Computed values

| Compound | Case | Method | Remark | Activation energy from the local Arrhenius slope for gaseous product desorption at 250 °C [eV] | log10 of the first-order rate constant for desorption of the gaseous product in s⁻¹ at 250 °C |
|---|---|---|---|---|---|
| amorphous SiO2 with 4.1 OH per nm² | reaction O-H* + AlMe2(OiPr) → O-AlMe2* + iPrOH (AlMe2(OiPr) = isopropoxodimethylaluminium), 1.45 nm² cell, gas at 10 Pa | transition-state theory on ωB97M-V//r2SCAN+rVV10 | not checked against measurements; an upper limit; one patch of a glass that a learned potential made; the slab has a lower form | 0.78 | 9.5 |